DFT results

compound & system & method & remark & result \\
\hline
a-Ta2O5 slab with 4.7 surface OH per nm² & bis(dimethylamino)dimethylsilane adsorbed, surface cell area 1.27 nm² & transition-state theory on rev-vdW-DF2//r2SCAN+rVV10 & not checked against measurements; one patch of a glass that a learned potential made; the slab has a lower form & Arrhenius activation energy for molecular desorption (250 °C) 1.18 eV; log10(k_des/s⁻¹) for molecular desorption at 150 °C 6.3; log10(k_des/s⁻¹) for molecular desorption at 250 °C 9.0; log10(k_des/s⁻¹) for molecular desorption at 350 °C 10.8; log10(k_des/s⁻¹) for molecular desorption at 450 °C 12.1 \\
rutile SnO2 & Y(Sn), q = -1 & r2SCAN + T-matrix & not checked against measurements; the defect's scattering is probably a little low; a weak resonance can come from the cell's size & frequency of resonant phonon scattering 2.4 THz \\
bare Si(001)-2×1 & band of the symmetric Si-Cl stretch of Cl bonded to Si (mixed with the Si-Si stretch of SiH bonded to two Cl and Si; one mode per cell) at the reacting site after the step SiH2Cl2(g) → SiHCl2* + H* (at the two atoms of one dimer (bare Si and bare Si)), 2.4 nm² surface cell & rev-vdW-DF2 & not checked against measurements; the product may have lower forms & infrared intensity per cell for polarization perpendicular to the surface 21 km/mol \\
oxygen vacancy near the SiO2/Si(110) interface & 2-coordinated site (all Si) in amorphous SiO2, 0.6 Å away from interface 2 & r2SCAN & one site in one model; one charge is only metastable; not converged with the cell's size; the same calculation in HSE06 missed its lab check & defect level (+2/+1) above EV of silicon -0.21 eV; defect level (+2/0) above EV of silicon -1.46 eV \\
InGaZnO4 (space group R3m) doped with 3.1×10²¹ cm⁻³ Zr on 25% of the Zn sites & crystalline, separate Ga and Zn layers, periodic dopants (q = 0), undoped r2SCAN cell, w/o SOC & TASK on r2SCAN geometries & not checked against measurements & doping-induced conduction band edge shift (aligned at the host cores) -0.287 eV; remaining spectral weight at the bottom of the conduction band 95 %; atom-projected weight of Zr at the conduction band edge EC 1.4 % \\
H_i in a-InGaZnO4 (quench rate 270 K/ps) & number of atoms: 168, sample index: 4 & HSE06 + transition-state theory with r2SCAN prefactors & a learned potential made the glass; the activation energy is too high, to judge by measurements; the highest saddle's energy is only estimated & defect diffusivity at 100 °C in charge state +1, as log10(D in cm²/s) -20.6; defect diffusivity at 200 °C in charge state +1, as log10(D in cm²/s) -16.6; defect diffusivity at 300 °C in charge state +1, as log10(D in cm²/s) -14.1; defect diffusivity at 400 °C in charge state +1, as log10(D in cm²/s) -12.3 \\
C2H5* dissociation to CH3CH* + H* over ε-TaN(10-11) with N termination & - & r2SCAN+rVV10//rev-vdW-DF2 & the same calculation in rev-vdW-DF2 missed its lab check & forward barrier Ea,fwd, referenced to the adsorbed reactant 0.85 eV \\
the gas-phase reaction ZnMe(OCH2CF3) → ZnMe + OCH2CF3 & - & a collision-limit estimate on CCSD(T)//PBE0-D3(BJ) & not checked against measurements & maximum possible log10 k∞ at 200 °C, k∞ in s⁻¹ -27.1; maximum possible log10 k∞ at 300 °C, k∞ in s⁻¹ -19.2; maximum possible log10 k∞ at 400 °C, k∞ in s⁻¹ -13.6 \\